Computed values

MgCdPb2O4 (#6), shear strain of +1.8% between the [001] and [010] directions / DFT-PBE / lowest optical phonon at the zone centre (negative if imaginary): 45.76 cm⁻¹ / mean electronic relative permittivity: 4.759 / long-wavelength refractive index (mean over directions): 2.182
PdBi (#194) / PET-OMat-S (machine-learned potential) (remark: without LO-TO splitting) / highest zone-center phonon frequency: 155 cm-1
InAgZr2O6 (I-42m) / DFT-r2SCAN / volume: 12.9 Å³/atom
MgAl2HfO6 (P4/mmm) / MACE-MPA-0 (machine-learned potential) / formation energy: -2.79 eV/atom